* As2BaMgSr (Cmc21), at 0.5 GPa: GGA-PBEsol (remark: without LO-TO splitting) top optical phonon 275 cm⁻¹
* FeGePtRh (F-43m): LDA (VWN) density of states within about 0.2 eV of the Fermi level 1.449 states/eV per atom, mean Fermi velocity 2.252 10⁵ m/s, spin polarisation near the Fermi level -53.49 %, largest spin moment on one atom 2.811 μB
* InTi3 (I4/mmm), +2% uniaxial strain along [001]: GGA-PBEsol volume 17.6 Å³ per atom
* MgInCu3Ag (R3m): r²SCAN lowest optical phonon at the zone centre (negative if imaginary) 52.33 cm⁻¹
* Ag2BeS4Ti (I-42m): LDA mean electron mass 2.33 electron masses
* ordered CuGa0.5Al0.5 (C2/m): PBEsol+D3 density of states within about 0.2 eV of the Fermi level 0.310 states/eV per atom, mean Fermi velocity 8.916 10⁵ m/s
* Cs2NaAsBr2Cl4 (I4/mmm): LDA mean electronic relative permittivity 3.575, long-wavelength refractive index (mean over directions) 1.891, birefringence (extraordinary less ordinary index) 0.080
* AsBaGe (P-6m2): r2SCAN-L energy of formation -0.71 eV per atom